1. triclinic C₃₂H₂₄Br₄N₈O₁₀Zn (P1̄): r2SCAN+rVV10 first-order pressure coefficient of the electronic gap -46.0 meV/GPa, calculated derivative of the band gap with respect to ln V 0.78 eV, calculated volume deformation potential of the minimum direct band gap 0.62 eV, bulk modulus 16.9 GPa
2. triclinic MnSb₂F₁₂ (P1̄): r2SCAN+U+rVV10 first-order pressure coefficient of the electronic gap -77.0 meV/GPa, calculated derivative of the band gap with respect to ln V 1.61 eV, calculated volume deformation potential of the minimum direct band gap 1.58 eV, d(log moment)/d(log volume) 0.00, bulk modulus 21.0 GPa
3. orthorhombic Tl₂Pd₃(P₂O₇)₂ (Imma): r2SCAN meta-GGA first-order pressure coefficient of the electronic gap 7.6 meV/GPa, calculated derivative of the band gap with respect to ln V -0.16 eV, calculated volume deformation potential of the minimum direct band gap -0.63 eV, bulk modulus 21.1 GPa
4. C14H18F2N6O6 (P-1): r2SCAN+rVV10 first-order pressure coefficient of the electronic gap -33.3 meV/GPa, calculated derivative of the band gap with respect to ln V 0.48 eV, calculated volume deformation potential of the minimum direct band gap 0.51 eV, bulk modulus 14.5 GPa
5. monoclinic Pd(BF₄)F (C2/c): r2SCAN+rVV10 first-order pressure coefficient of the electronic gap -9.9 meV/GPa, calculated derivative of the band gap with respect to ln V 0.20 eV, calculated volume deformation potential of the minimum direct band gap 0.16 eV, bulk modulus 19.8 GPa
6. orthorhombic CoTe₂O₅ (Pbcn): r2SCAN+U first-order pressure coefficient of the electronic gap -15.8 meV/GPa, calculated derivative of the band gap with respect to ln V 1.08 eV, calculated volume deformation potential of the minimum direct band gap 1.08 eV, d(log moment)/d(log volume) 0.03, bulk modulus 68.7 GPa
7. rhombohedral BiNi₂SbO₆ (R3): r2SCAN+U first-order pressure coefficient of the electronic gap -2.4 meV/GPa, calculated derivative of the band gap with respect to ln V 0.38 eV, calculated volume deformation potential of the minimum direct band gap -0.47 eV, d(log moment)/d(log volume) 0.10, bulk modulus 155 GPa
8. orthorhombic Ag₈SnSe₆: r2SCAN meta-GGA first-order pressure coefficient of the electronic gap 27.7 meV/GPa, calculated derivative of the band gap with respect to ln V -1.13 eV, calculated volume deformation potential of the minimum direct band gap -1.26 eV, bulk modulus 40.8 GPa
9. GeSi (P21): r2SCAN meta-GGA first-order pressure coefficient of the electronic gap -16.6 meV/GPa, calculated derivative of the band gap with respect to ln V 1.40 eV, calculated volume deformation potential of the minimum direct band gap 1.41 eV, bulk modulus 84.4 GPa
10. trigonal Mn₃Nb₆O₁₁ (P3̄m1): r2SCAN+U first-order pressure coefficient of the electronic gap -6.9 meV/GPa, calculated derivative of the band gap with respect to ln V 1.35 eV, calculated volume deformation potential of the minimum direct band gap 0.55 eV, d(log moment)/d(log volume) 0.13, bulk modulus 195 GPa
11. orthorhombic lithium thioindate (LiInS₂) (Pna2₁): r2SCAN meta-GGA first-order pressure coefficient of the electronic gap 54.8 meV/GPa, calculated derivative of the band gap with respect to ln V -2.18 eV, calculated volume deformation potential of the minimum direct band gap -2.18 eV, bulk modulus 39.7 GPa
12. monoclinic C₆H₁₈Cl₄P₂Si (P2₁/c): r2SCAN+rVV10 first-order pressure coefficient of the electronic gap 104 meV/GPa, calculated derivative of the band gap with respect to ln V -1.24 eV, calculated volume deformation potential of the minimum direct band gap -1.35 eV, bulk modulus 12.0 GPa